DFT results

Cu4La3BaO12 (Im-3, no. 204), (110) surface plane by r2SCAN => surface energy 1.22 J/m²
ZrCe2BaN4 (Cmmm, no. 65) by r2SCAN (remark: the magnetic order is undecided) => largest atomic moment 0.60 μB, magnetisation 0.13 T, size of the spin polarisation at Fermi level 73 %, lead of parallel spins over the best other order 2 meV per magnetic atom
1T-MnO2 (P-3m1, no. 164) by r²SCAN+U => density 4.33 g/cm³, energy above competing phases 54 meV/atom [measured: MnO2 (pyrolusite, P42/mnm): density = 5.026 g/cm³ (specific gravity)]
NbTiC2 (R-3m, no. 166), (10-14) surface plane by the study of adsorption in HSE06 (starting from r²SCAN's structures) => adsorption energy of H by HSE06 -0.01 eV
FeMg11GdSi11O36 (P1, no. 1) by r2SCAN (remark: the magnetic order is undecided) => largest atomic moment 6.83 μB, magnetisation 0.04 T, lead of parallel spins over the best other order -1 meV per magnetic atom
ordered Mg0.25Zn0.75Se (P-43m, no. 215) by r²SCAN+rVV10 => bulk modulus 63 GPa
Gd3CeO6 (Ia-3, no. 206) by PBEsol => PBEsol gap of the bands other than f, at the valence in the Hubbard-I limit 3.5 eV
GaMgBaLiSiN4 (I41/a, no. 88) by r²SCAN+rVV10 => net magnetic moment 0.00 μB per atom
Cu2HgSiTe3S (Cm) by r²SCAN+rVV10 => net magnetic moment 0.00 μB per atom
2H-VTe2 by HSE06 => calculated band gap 0.46 eV
Pt2PdCo (P4/mmm, no. 123), (111) surface plane by r2SCAN => work function 5.15 eV
AlInCdGeP4 (Pc, no. 7) by HSE06 => calculated least direct gap 2.28 eV, calculated band gap with spin-orbit coupling 2.09 eV, density 4.12 g/cm³, energy above competing phases 4 meV/atom
Fe2O3 (Cmcm) by r2SCAN => density 3.83 g/cm³, energy above competing phases 94 meV/atom, cohesive energy 5.16 eV/atom [measured: Fe2O3 (R-3c): cohesive energy = 5.04 eV per atom (heats of formation); Fe2O3 (α, R-3c): density = 5.24 g/cm³ (mineral)]
MgCaGe3 (Pm-3n, no. 223) by r2SCAN => density 4.24 g/cm³, cohesive energy 3.27 eV/atom, states at Fermi level 0.366 per eV per atom
Be2V3Si (Cmcm, no. 63) by r2SCAN => shear modulus 101 GPa, Young's modulus 256 GPa
Mo2Ti2N3 (Cmmm, no. 65) by PBEsol => formation energy -1.17 eV per atom